Computed values

Crystal & Space group & Functional & Remark & Energy of mixing from Hg3ZnS3Te and Hg3ZnSe3Te in the R3m structure [meV/atom] \\
\hline
Hg₃ZnSeS₂Te & Cm & DFT-LDA & doubtful: it includes the strain energy of another functional's geometry & 2.416 \\
Hg₃ZnSe₂STe & Cm & TPSSh & doubtful: it includes the strain energy of another functional's geometry & 1.834 \\